Crystal & Space group & Theory & Volume per atom [Å³/atom] \\
\hline
Cu₂VO₅ (copper vanadium oxide) & P2₁/c & r²SCAN+U & 13 \\
CsGa₂ intermetallic & P2₁/m & r²SCAN+rVV10 & 30 \\